Simulation summary

Compound & Space group & Theory & Result \\
\hline
β-SrHN & - & DFT (PBEsol) & lowest Γ-point phonon frequency excluding acoustic modes (imaginary reported as negative) 80.73 cm⁻¹; average ε∞ 4.838; orientationally averaged refractive index in the long-wavelength limit 2.200 \\
ScCuMnGe2 & No. 119 & DFT-LDA & DOS near EF (about ±0.2 eV) 0.682 states/eV per atom; spin polarisation near the Fermi level 10.30 %; maximum local spin moment 2.165 Bohr magnetons \\